First-principles data

4H-SiC (P63mc) doped with indium to 1.3×10²¹ cm⁻³ (2.78% of the carbon sites), neutral impurity under periodic boundary conditions, hexagonal-layer site surrounded by 4 Si, site-symmetry group 3m, cell held at the undoped r2SCAN lattice, without spin-orbit coupling; LAK on r2SCAN geometries (remark: not checked against measurements; another form is close in energy, and other methods may prefer it); theoretical mean energy of the third-lowest majority-spin impurity band in the gap (above the valence band edge): 1.79 eV; theoretical bottom of the third-lowest majority-spin impurity band in the gap (above the valence band edge): 1.45 eV; theoretical top of the third-lowest majority-spin impurity band in the gap (above the valence band edge): 2.07 eV; filling of the third-lowest majority-spin impurity band in the gap: 99 %; share on In of the third-lowest majority-spin impurity band in the gap: 31 %; share on In's neighbors of the third-lowest majority-spin impurity band in the gap: 25 %